Simulation summary

When CaSnSe₃ [R3̄, No. 148] is calculated with HSE06, the calculated direct band gap is 1.83 eV, the calculated E_gap with SO coupling is 1.55 eV and the calculated spin-orbit-corrected direct band-gap energy is 1.70 eV.
We ran r2SCAN on Gd₃NbO₇ [Cmcm, No. 63] and found that its energy above the ground-state hull is 16 meV per atom, its E_coh per atom is 7.03 eV atom⁻¹ and its density ρ is 7.57 g cm⁻³.
When Ta₃Fe [P4/mmm, No. 123] is calculated with r2SCAN + spin-orbit coupling, the MAE per unit volume is 3.28 MJ/m³ and the MAE is 1.3 meV per magnetic atom.
We ran r2SCAN on Hf₄Rh₁₂P [Im3̄m, No. 229] and found that its Vzz(Hf) is 2.83 ×10²¹ V/m², its electric field gradient asymmetry η at the hafnium nucleus is 0.00, its Hf NQCC (absolute value) is 230 MHz, its maximum hafnium nuclear quadrupole resonance (NQR) frequency is 49.4 MHz and its Vzz(P) is 0.00 ×10²¹ V/m².
When LaSn₃Se₆ [P2₁/m, No. 11] is calculated with r2SCAN+rVV10, the ⟨q_Bader⟩(La) is 1.82 e, the ⟨q_Bader⟩(Sn) is 1.11 e and the ⟨q_Bader⟩(Se) is -0.86 e.
We ran HSE06 on ZnSnSbP [Cc] and found that its calculated energy gap is 0.93 eV.
We ran r2SCAN on NaCdZn₂F₇ [Imma, No. 74] and found that its energy above the ground-state hull is 13 meV per atom, its E_coh per atom is 3.66 eV atom⁻¹ and its density ρ is 4.86 g cm⁻³.
When La₃SiBr₃ [I4₁32, No. 214] is calculated with r2SCAN+rVV10, the Vzz(La) is 8.74 ×10²¹ V/m², the electric field gradient asymmetry η at the lanthanum nucleus is 0.38, the La NQCC (absolute value) is 43.5 MHz, the maximum lanthanum nuclear quadrupole resonance (NQR) frequency is 9.19 MHz, the Vzz(Si) is -0.01 ×10²¹ V/m² and the Vzz(Br) is 4.21 ×10²¹ V/m².
We ran r2SCAN on Zn2V2O7 [P-1] and found that its formation energy from the elements is -2.23 eV atom⁻¹.
We ran r2SCAN+rVV10 on RbNbS6 [Cc] and found that its Nb NQCC (absolute value) is 28.8 MHz and its maximum niobium nuclear quadrupole resonance (NQR) frequency is 4.61 MHz.
When La₃Ga₄Ge [I4/mcm, No. 140] is calculated with r2SCAN, the absorption cross section per particle volume (C_abs/V) for a small sphere immersed in water, 400 to 700 nm is 16 μm²/μm³ and the absorption cross section per particle volume (C_abs/V) for a small sphere immersed in water, 700 to 1350 nm is 6.7 μm²/μm³.
We ran r2SCAN+U+rVV10 shifted to the HSE06 gap on KCoMnCl₅ [C2/c, No. 15] and found that its refractive index at 589 nm for light polarized at 6° to a is 1.73, its n(589 nm) at 7° from the b axis is 1.75 and its refractive index at 589 nm for light polarized nearly perpendicular to the ab plane is 1.77.